orthorhombic CoRhAs$_{2}$ (Pmc2$_{1}$)
functional: r2SCAN
bulk modulus: 170 GPa

tetragonal CrCo$_{4}$Al$_{3}$ (P4/mmm)
functional: MACE-MPA-0 (machine-learned potential)
bulk modulus: 179 GPa

trigonal SrScNi$_{2}$Ga$_{2}$ (P-3m1), lattice fixed to that of SrScPt$_{2}$Ga$_{2}$
functional: SevenNet-l3i5 (machine-learned potential)
remark: doubtful: a control may not isolate what it is meant to, or may not be quite as described
bulk modulus: 37 GPa

cubic Rb$_{2}$TaBr$_{6}$ (Fm-3m), lattice fixed to that of Cs$_{2}$TaBr$_{6}$
functional: r2SCAN
bulk modulus: 8 GPa

orthorhombic Cd$_{3}$Be$_{2}$Se$_{5}$ (Imm2)
functional: r2SCAN
bulk modulus: 61 GPa

monoclinic BaCuMnSe$_{3}$ (P2$_{1}$/m)
functional: SevenNet-0 (machine-learned potential)
bulk modulus: 41 GPa

monoclinic Zr$_{4}$HfCrN$_{6}$ (C2/m)
functional: PBEsol
bulk modulus: 165 GPa

tetragonal Ba$_{4}$SbTe$_{2}$Cl (I4/mmm)
functional: vdW-DF-cx
bulk modulus: 32 GPa